Simulation summary

We ran r2SCAN+rVV10 on LuAgZn₂Te₄ in R3m and found that its enthalpy of formation is -0.7 eV/atom.
We ran HSE06 on CaMg₄SnBi₂ in Amm2 and found that its theoretical smallest direct gap is 0.54 eV, its crystal density is 4.82 g cm⁻³ and its signed distance to the hull of all other phases (positive above) is 62 meV per atom.
We ran r2SCAN+rVV10 on AgMgAuSiTe₄ in I4̄ and found that its V/N is 30 Å3/atom.
When Ti₂MoC₂N in P3̄m1 is calculated with r²SCAN, the crystal density is 6.38 g cm⁻³, the signed distance to the hull of all other phases (positive above) is 80 meV per atom, the atomization energy per atom is 6.83 eV/atom and the density of states at the Fermi level is 0.41 per eV per atom.
When LiZnGa in P6₃/mmc is calculated with r²SCAN, the crystal density is 5.06 g cm⁻³, the atomization energy per atom is 2.20 eV/atom and the density of states at the Fermi level is 0.23 per eV per atom.
When CsGaTe₂ in C2/c is calculated with an optimally tuned hybrid (PBE-based), the tuned short-range Fock exchange fraction α is 33.4 % and the spread of the WF selected for tuning is 3.31 Å².
When MgSb₂Se₂S₂ in P6₃mc is calculated with r2SCAN+rVV10, the theoretical band gap is 0.7 eV.
We ran PBEsol on NiGa₂ in Fm3̄m and found that its crystal density is 7.44 g cm⁻³, its signed distance to the hull of all other phases (positive above) is 53 meV per atom and its density of states at the Fermi level is 0.41 per eV per atom.
When Nb₂NiSe₆ in C2/m is calculated with r2SCAN+rVV10, the enthalpy of formation is -0.7 eV/atom.
We ran r2SCAN+U, with HSE06's ε∞ on MgVO3 in Pnma and found that its highest Γ-point phonon frequency including LO–TO splitting is 867 cm^-1 and its maximum principal refractive index n_max is 2.49.
We ran HSE06 on wurtzite-stannite copper zinc germanium sulfide and found that its enthalpy of formation is -0.6 eV/atom.
When LiNi₄O₅ in C2/m is calculated with r2SCAN+U, the V/N is 9 Å3/atom.
When HgTe₆ in C2 (temperature: 300, bands: hse06, carriers: holes, doping: 19) is calculated with phonons at Γ and the response to a field (r2SCAN+rVV10), the AMSET input static dielectric constant ε_0 is 43.1 and the effective polar-optical-phonon (POP) energy is 11 meV.
We ran r²SCAN on CaZn₂In₂ in I4/mmm and found that its ω_max(Γ) without LO-TO splitting is 232 cm^-1, its lowest optic-mode frequency ω_opt,min is 80 cm^-1 and its ν(Ca) for oscillation in unison with its own images is 120 cm^-1.
We ran r2SCAN+rVV10 on Cs₅SnAs₂P in P2₁/c and found that its incompressibility is 18 GPa.
When the (100) surface plane of NaGaGeSe₄ in I4̄ is calculated with r2SCAN+rVV10, the surface energy γ is 0.5 J/m².